Task: estimate the DFT-r2SCAN result for Y on Ga's site in zinc-blende GaAs in F-43m (charge 0, atom: Ga with 4 As at 2.43 to 2.46 Å, 4.1 Å from the defect).
Answer: Bader charge of Ga (ground state) 0.67 e and change in the Bader charge of Ga (from the perfect crystal) 0.00 e

Q: What does r2SCAN on r2SCAN+rVV10 geometries give for a Ga atom (in C2H6Ga; bonded to 2 C, and to 2 O of the surface) of reacted GaMe3 (split into C2H6Ga (on O) and CH3 (on Ga)) on bare a-InGaZnO₄ (surface coverage 0.86 nm⁻²) (remark: one small patch, and a learned potential made the glass; other products may be lower)?
A: The Bader charge of Ga (ground state) is 1.48 e, the Bader charge of Ga (with the core hole, counting its charge) is 1.80 e and the adsorbate's gain of Bader electrons with the core hole (which overstates the charge transfer) is 0.27.

Q: What does DFT-r2SCAN give for Ti_Ga in beta-gallium sesquioxide (charge +1, on the Ga site with 6 O at 1.94 to 2.08 Å, atom: Ga with 4 O at 1.82 to 1.87 Å, 3.3 Å from the defect)?
A: The Bader charge of Ga (ground state) is 1.92 e and the change in the Bader charge of Ga (from the perfect crystal) is 0.01 e.

Task: estimate the DFT-r2SCAN result for the O_N-V_Ga associate in α-gallium mononitride (net charge -2 e).
Answer: Bader charge of Ga (mean over 2 atoms 4.1 Å from the defect's centre) 1.61 e